Computed values

Crystal; Space group; System; Theory; Remark; Result
ScMnPt2; I4/mmm; -; r²SCAN+rVV10; -; "density of states within about 0.2 eV of the Fermi level 0.331 states/eV per atom; mean Fermi velocity 6.322 10⁵ m/s; spin polarisation near the Fermi level -19.78 %; largest spin moment on one atom 4.232 μB"
Y3Ru2Au; P4/mmm; (110) surface, 7.2 Å film; r²SCAN+D3(BJ)+SOC; -; density of states within about 0.2 eV of the Fermi level 0.983 states/eV per atom
Cr2WMoN4; P-6m2; (11-20) face, 5.6 Å film; HSE; -; "density of states within about 0.2 eV of the Fermi level 0.123 states/eV per atom; spin polarisation near the Fermi level 64.84 %; largest spin moment on one atom 2.619 μB"
Zr3TaN2; Cmcm; (010) face, 11.0 Å film; HSE; -; density of states within about 0.2 eV of the Fermi level 0.506 states/eV per atom
Hf5TaFe4; P4/mmm; (101) face, 9.2 Å film; HSE; -; density of states within about 0.2 eV of the Fermi level 0.392 states/eV per atom
TiCoPtGa; -; film with its surfaces parallel to the (100) planes, about 10 Å thick, with Al for the outermost Ga; HSE; -; density of states within about 0.2 eV of the Fermi level 0.498 states/eV per atom
Zr3NiCu2Al3; P-62m; (10-10) face, 16.9 Å film; DFT-LDA; -; density of states within about 0.2 eV of the Fermi level 0.684 states/eV per atom
LaIr4Ge6; I-42m; (001) face, 8.9 Å film; MVS; -; density of states within about 0.2 eV of the Fermi level 0.340 states/eV per atom
Rb2TcCl2I4; C2/m; (110) face, 6.1 Å film; r²SCAN+SOC; -; density of states within about 0.2 eV of the Fermi level 1.304 states/eV per atom
NiCu5; P-3m1; (11-20) face, 7.5 Å film; HSE; -; "density of states within about 0.2 eV of the Fermi level 0.289 states/eV per atom; spin polarisation near the Fermi level 5.67 %; largest spin moment on one atom 1.063 μB"
OsAl; -; film with its surfaces parallel to the (110) planes, about 11 Å thick; HSE; -; density of states within about 0.2 eV of the Fermi level 0.726 states/eV per atom
Y2Pt6P; R-3m; (0001) face, 5.7 Å film; r²SCAN+SOC; doubtful; density of states within about 0.2 eV of the Fermi level 0.342 states/eV per atom
La2ScAg; P4mm; (110) surface, 10.0 Å film; r²SCAN; -; density of states within about 0.2 eV of the Fermi level 1.198 states/eV per atom
Sr2Au3Ag; Cm; -; r²SCAN; -; density of states within about 0.2 eV of the Fermi level 0.290 states/eV per atom
SrPd2Al; P63/mmc; -; GAM; -; density of states within about 0.2 eV of the Fermi level 0.459 states/eV per atom
LaNiCu2; P-1; -; HSE; -; density of states within about 0.2 eV of the Fermi level 0.390 states/eV per atom